Computed values

According to HSE, tetragonal TaZnTl$_{2}$ in P4/mmm has a theoretical band gap E$_{g}$ of 0.0 eV.